When a 2D form of BiSbTe$_{3}$ (-1.5% biaxial strain in its plane) is calculated with PBE+D3(BJ), the hole mass (harmonic mean over directions) is 0.237 m_e.
When HfGeSi$_{2}$O$_{8}$ [Imm2, no. 44] (at 20 GPa) is calculated with AM05, the hole mass (harmonic mean over directions) is 1.493 m_e.
When Cd4ZnSe5 [I-4m2] (+1.6% uniaxial strain along [001]) is calculated with GGA-PBEsol, the hole mass (harmonic mean over directions) is 0.141 m_e, the energy relative to the unstrained cell is 0.529 meV/atom and the uniaxial stress, positive in tension is 0.476 GPa.
We ran mBJ on Pb$_{2}$SnTiO$_{6}$ [P4mm, no. 99] and found that its hole mass (harmonic mean over directions) is 0.752 m_e.
We ran GGA-PBE on CuGaSiO4 [Cc] (+0.5% biaxial strain in the (001) plane) and found that its hole mass (harmonic mean over directions) is 3.284 m_e, its energy relative to the unstrained cell is 0.282 meV/atom and its mean in-plane stress, positive in tension is 0.747 GPa.
We ran PBE+U on SrCaHf2O6 [P4/mmm] (remark: doubtful) and found that its hole mass (harmonic mean over directions) is 1.276 m_e.
We ran GGA-PBE on niobium oxyphosphate [P4/nmm, no. 129] and found that its hole mass (harmonic mean over directions) is 2.132 m_e.
We ran mBJ on SnSrTi$_{2}$O$_{6}$ [Amm2, no. 38] (remark: doubtful) and found that its hole mass (harmonic mean over directions) is 1.426 m_e.
We ran GGA-PBE on BaPbTi2O6 [Pmm2] (remark: doubtful) and found that its hole mass (harmonic mean over directions) is 0.869 m_e.
We ran GGA-PBEsol on AlGaB$_{2}$N$_{4}$ [Amm2, no. 38] (+2% uniaxial strain along [001]) and found that its hole mass (harmonic mean over directions) is 0.620 m_e, its energy relative to the unstrained cell is 4.179 meV/atom and its uniaxial stress, positive in tension is 8.428 GPa.
We ran PBE+D3(BJ) on antimony sulfobromide [Pnma, no. 62] (+2.4% biaxial strain in the (100) plane, other dimensions held) and found that its hole mass (harmonic mean over directions) is 0.796 m_e, its energy relative to the unstrained cell is 5.084 meV/atom and its mean in-plane stress, positive in tension is 1.264 GPa.
We ran r2SCAN meta-GGA on Ba$_{3}$HfTi$_{2}$O$_{9}$ [Pmm2, no. 25] (-1.2% biaxial strain in the (100) plane) (remark: doubtful) and found that its hole mass (harmonic mean over directions) is 1.308 m_e.
We ran GGA-PBE on InAlP$_{2}$ [Pmn2$_{1}$, no. 31] and found that its hole mass (harmonic mean over directions) is 0.290 m_e.
In experiments on unstrained SnSe (orthorhombic, Pnma), the hole mass is 0.15 m_e (density-of-states). We ran GGA-PBEsol on alpha-tin selenide [Pnma, no. 62] (+1.2% biaxial strain in the (100) plane) and found that its hole mass (harmonic mean over directions) is 0.269 m_e.
When GeSi$_{3}$O$_{8}$ [Cmmm, no. 65] (+1.6% biaxial strain in the (001) plane) is calculated with r2SCAN+rVV10, the hole mass (harmonic mean over directions) is 1.314 m_e, the energy relative to the unstrained cell is 6.475 meV/atom and the mean in-plane stress, positive in tension is 7.662 GPa.
We ran rev-vdW-DF2 on CdH$_{2}$O$_{2}$ [P$\bar{3}$m1, no. 164] (+3% uniaxial strain along [11-20]) and found that its hole mass (harmonic mean over directions) is 1.184 m_e, its energy relative to the unstrained cell is 2.052 meV/atom and its uniaxial stress, positive in tension is 2.349 GPa.